Calculations on CaCdSi (Cmcm) with r2SCAN meta-GGA (remark: doubtful: two programs disagree under PBEsol) yield a unit-cell parameter c of 8.107 Å. With DFT (PBEsol), we obtain for ZnBa2O2ClBr (I4mm, No. 107) an ε_s of 13. Calculations on Mg2Cd2ZnTe5 (I-4m2) with DFT-LDA yield a reciprocal of the direction-averaged inverse hole effective mass of 0.251 m0. With LMBJ, we obtain for SnCdK2S4 (I-42m, No. 121) (under an applied pressure of 1.5 GPa) a theoretical min. direct gap of 3.365 eV. With MACE-MPA-0 (machine-learned potential), we obtain for AlPt5P (P4/mmm, No. 123) an atomic volume of 15 Å3/atom. Calculations on TlNaS5 (Cm, No. 8) with DFT (PBEsol) (remark: doubtful) yield a reciprocal of the direction-averaged inverse hole effective mass of 1.135 m0. With optB86b-vdW, we obtain for WN (P63mc, No. 186) a density of states within about 0.2 eV of the Fermi energy of 0.701 states/eV per atom, a ⟨v_F⟩ of 3.880 10⁵ m/s and an energy relative to the Cm phase of 297.8 meV per atom. With r2SCAN+D3(BJ), we obtain for rock-salt CaO (Fm-3m) (+0.8% uniaxial strain along [110]) a lowest optical-branch frequency at the BZ center (negative for an imaginary mode) of 285.4 cm^-1, an orientationally averaged electronic relative permittivity ε_r,∞ of 3.527 and a directionally averaged long-wavelength refractive index of 1.878. Experimentally, unstrained CaO (Fm-3m) has an electronic permittivity of 3.28 (square of refractive index, labelled sodium D line). Experimentally, unstrained CaO (lime, Fm-3m) has a refractive index of 1.838 (at 589 nm). Calculations on MoZrSe3Te (P3m1, No. 156) with rVV10 yield an atomic volume of 25 Å3/atom. With DFT (PBEsol), we obtain for LaLuNb2O8 (Cm) (+1% biaxial strain in the (001) plane) a strain energy of 1.904 meV per atom and an average in-plane stress (tensile positive) of 2.306 GPa. Calculations on MgMn2O8 (P-3m1) with optB86b-vdW+U yield a m_e* of 3.13 m0. Calculations on ordered AlP0.25As0.75 (P3m1, No. 156) with HSE06 hybrid DFT yield a theoretical band gap of 2.4 eV. With HISS, we obtain for Sr2Ir3Cu (R-3m) a density of states within about 0.2 eV of the Fermi energy of 0.663 states/eV per atom. Calculations on Li6Cl2I3Br (P1) with r2SCAN meta-GGA yield a ΔE_f of -1.7 eV atom⁻¹. With r2SCAN meta-GGA, we obtain for Mg2SiO4 (Fd-3m) a lowest optical-branch frequency at the BZ center (negative for an imaginary mode) of 213.2 cm^-1, a mean phonon thermal conductivity κ_ph at a temperature of 300 K of 35.73 W m-1 K-1 and an isotopically pure lattice thermal conductivity κ_pure at room temperature, averaged over x, y and z of 36.98 W m-1 K-1. Experiment gives Mg2SiO4 (forsterite, Pnma) a thermal conductivity of 5.13 W/(m K) (295 K). Calculations on MgZnBaTe3 (Cmcm, No. 63) with HSE06 hybrid DFT yield a theoretical band gap of 1.1 eV.